Computed values

DFT (PBEsol) gives WMoS4 (Pm, monoclinic) a density of states within about 0.4 eV of the Fermi level of 0.312 states/eV per atom.
DFT (r2SCAN) gives one-dimensional long-period superstructure PdCu3 (P4/mmm, tetragonal) a density of states within about 0.4 eV of the Fermi level of 0.268 states/eV per atom.
DFT (PBEsol) gives Ta2W3Ge5Si5 (Cm) (-2.4% uniaxial strain along [010]) a density of states within about 0.4 eV of the Fermi level of 0.257 states/eV per atom, an energy relative to the unstrained cell of 11.54 meV/atom and a uniaxial stress, positive in tension of -10.77 GPa.
RPBE gives Ge5Sn7 (Cm, monoclinic) a density of states within about 0.4 eV of the Fermi level of 0.132 states/eV per atom.
DFT (PBEsol) gives NaInPCl (P2/m, monoclinic) (at a pressure of 3 GPa) (remark: doubtful) a density of states within about 0.4 eV of the Fermi level of 0.218 states/eV per atom.
DFT-LDA gives Ru2NiAl3 (Pmmm) (+2.25% uniaxial strain along [100], other dimensions held) a density of states within about 0.4 eV of the Fermi level of 0.378 states/eV per atom.
DFT-LDA gives TiTaGeSi3 (C222, orthorhombic) a density of states within about 0.4 eV of the Fermi level of 0.304 states/eV per atom.
vdW-DF gives Hf4CNS2 (P312, trigonal) (remark: doubtful) a density of states within about 0.4 eV of the Fermi level of 0.324 states/eV per atom.
LAK predicts that NbV3O8 (Immm, orthorhombic) has a density of states within about 0.4 eV of the Fermi level of 0.349 states/eV per atom, a spin polarisation near the Fermi level of 99.89 % and a largest spin moment on one atom of 1.410 μB.
DFT (r2SCAN) gives Mo4Cr4CN7 (P3m1, trigonal) (remark: doubtful) a density of states within about 0.4 eV of the Fermi level of 0.558 states/eV per atom.
DFT (PBEsol) predicts that Ta2MoC3 (C2/m, monoclinic) (uniaxial [001] strain of +1.5%, laterally clamped) has a density of states within about 0.4 eV of the Fermi level of 0.404 states/eV per atom, an energy relative to the unstrained cell of 4.479 meV/atom and a uniaxial stress, positive in tension of 8.868 GPa.
DFT (PBEsol) gives CdCoSeTe (Cm, monoclinic) a density of states within about 0.4 eV of the Fermi level of 0.729 states/eV per atom and a largest spin moment on one atom of 1.542 μB.